Calculated properties

Cs4PuF7 in C2/m by r²SCAN+U → fluorine 2p occupation number per atom 5.7, VBM-referenced center of mass of the occupied F 2p partial DOS -4.63 eV
SnTlCsSe2 in C2/m by r²SCAN+rVV10 → cesium 5p occupation number per atom 5.9, VBM-referenced center of mass of the occupied Cs 5p partial DOS -8.79 eV, thallium 6s occupation number per atom 1.8, VBM-referenced center of mass of the occupied Tl 6s partial DOS -4.81 eV, thallium 6p occupation number per atom 1.1, tin 5s occupation number per atom 1.7
Ti2CrIn in P4/mmm by r²SCAN → titanium 3d occupation number per atom 2.9, Ti 3d-band center vs. E_F (occupied states) -1.60 eV, chromium 3d occupation number per atom 5.3, Cr 3d-band center vs. E_F (occupied states) -1.50 eV, indium 5s occupation number per atom 1.1, In 5s-band center vs. E_F (occupied states) -6.30 eV
MgCuSbSe3 in P21/m by r²SCAN → copper 3d occupation number per atom 9.7, Cu 3d-band center vs. E_F (occupied states) -2.75 eV, antimony 5s occupation number per atom 1.9, Sb 5s-band center vs. E_F (occupied states) -9.76 eV, antimony 5p occupation number per atom 2.5, selenium 4p occupation number per atom 4.8
TiMo2Cr in F-43m by r²SCAN → titanium 3d occupation number per atom 2.8, Ti 3d-band center vs. E_F (occupied states) -1.69 eV, molybdenum 4d occupation number per atom 5.3, Mo 4d-band center vs. E_F (occupied states) -2.30 eV, chromium 3d occupation number per atom 5.1, Cr 3d-band center vs. E_F (occupied states) -1.74 eV
C6H4Br2O in P21/c by r²SCAN+rVV10 → carbon 2p occupation number per atom 2.7, VBM-referenced center of mass of the occupied C 2p partial DOS -4.77 eV, hydrogen 1s occupation number per atom 0.6, VBM-referenced center of mass of the occupied H 1s partial DOS -6.19 eV, oxygen 2p occupation number per atom 4.7, VBM-referenced center of mass of the occupied O 2p partial DOS -5.37 eV
MgBa2F6 in P21/c by r²SCAN → barium 5p occupation number per atom 5.9, VBM-referenced center of mass of the occupied Ba 5p partial DOS -8.32 eV, fluorine 2p occupation number per atom 5.8, VBM-referenced center of mass of the occupied F 2p partial DOS -0.90 eV
Pd7GaP2 in I4/mmm by r²SCAN → phosphorus 3p occupation number per atom 3.5, P 3p-band center vs. E_F (occupied states) -5.47 eV
Cu3Ga4Se8 in P-4 by r²SCAN → copper 3d occupation number per atom 9.7, Cu 3d-band center vs. E_F (occupied states) -1.81 eV, gallium 4s occupation number per atom 1.1, Ga 4s-band center vs. E_F (occupied states) -7.35 eV, gallium 4p occupation number per atom 1.7, selenium 4p occupation number per atom 4.5
BiSn8Ba3 in P3m1 by r²SCAN → bismuth 6s occupation number per atom 1.9, Bi 6s-band center vs. E_F (occupied states) -10.83 eV, bismuth 6p occupation number per atom 3.4, Bi 6p-band center vs. E_F (occupied states) -2.26 eV
Ni7Co5 in Cmmm by r²SCAN → cobalt 3d occupation number per atom 7.7, Co 3d-band center vs. E_F (occupied states) -2.97 eV, nickel 3d occupation number per atom 8.8, Ni 3d-band center vs. E_F (occupied states) -2.36 eV
ordoñezite (zinc antimonate) by r²SCAN → zinc 3d occupation number per atom 9.9, VBM-referenced center of mass of the occupied Zn 3d partial DOS -3.72 eV, antimony 5s occupation number per atom 0.7, VBM-referenced center of mass of the occupied Sb 5s partial DOS -8.50 eV, antimony 5p occupation number per atom 1.1, VBM-referenced center of mass of the occupied Sb 5p partial DOS -4.98 eV